Task: estimate the r2SCAN+rVV10 result for Si2H6 adsorbed on amorphous HfO2 with 6.7 OH per nm² (coverage 0.84 per nm², intact) (remark: one small patch, and a learned potential made the glass).
Answer: minimum H-Hf distance between adsorbate H and surface Hf 2.54 angstrom, largest Δd(Si-H) on adsorption 0.007 angstrom and largest adsorption-induced change in Si-Si bond length 0.005 angstrom